(11-20)-oriented CuLiClBr surface in P3m1, No. 156, 5.8 Å film by DFT-HSE06 => valence band maximum below the vacuum level 6.55 eV
(110)-oriented Ca3BN3 surface in P4/mmm, No. 123, 10.0 Å film by DFT-PBE => valence band maximum below the vacuum level 2.33 eV
Sn3Te4Se2, nanosheet by DFT-PBE => valence band maximum below the vacuum level 5.37 eV
(110)-oriented LiNaSiH6 surface in F-43m, No. 216, 7.5 Å film by HSE06@PBE => valence band maximum below the vacuum level 5.29 eV
(001)-oriented InSc4N5 surface in I4/m, No. 87, 9.1 Å film by DFT (LDA) => valence band maximum below the vacuum level 4.30 eV
(100)-oriented GeSi2 surface in C2/m, No. 12, 17.5 Å film, hydrogen-capped by DFT-PBEsol => valence band maximum below the vacuum level 4.48 eV
MoW3S8 in Cm, No. 8, nanosheet, 1 layer by DFT-HSE06 => valence band maximum below the vacuum level 6.17 eV
4H-lead iodide, nanosheet, 3 layers by RPBE+D3 => valence band maximum below the vacuum level 6.10 eV
(110)-oriented zinc blende ZnO surface, 8.1 Å film by DFT-r2SCAN => valence band maximum below the vacuum level 6.06 eV; vs lab value: ZnO (P63mc): ionisation energy = 7.7 eV (hole-blocking layer, quoted as HOMO level)
tetragonal ZrOS in P4/nmm, (100) surface, 3.6 Å film by DFT (LDA) => valence band maximum below the vacuum level 6.67 eV
Hg2SeTe in P3m1, (11-20) surface, 4.4 Å film by PBE+D3(BJ) => valence band maximum below the vacuum level 5.19 eV
(100)-oriented Pb2SnGe3 surface in I-4m2, No. 119, 4.5 Å film by DFT (LDA) => valence band maximum below the vacuum level 4.59 eV
(010)-oriented beta-gallium(III) selenide surface in Cc, No. 9, 5.8 Å film by PBE0@PBE => valence band maximum below the vacuum level 6.51 eV
NbAlAs2Br2 in Pm, No. 6, nanosheet, 1 layer by WC (remark: doubtful) => valence band maximum below the vacuum level 5.40 eV
(001)-oriented monoclinic hafnium oxide surface in P2_1/c, No. 14, 10.5 Å film by SCAN (remark: doubtful: the cells may differ in a second way, such as a distortion that only some of them made, so their differences needn't come from the stated change) => valence band maximum below the vacuum level 7.54 eV
(0001)-oriented InGaO3 surface in R-3, No. 148, 9.4 Å film by DFT-PBE => valence band maximum below the vacuum level 6.49 eV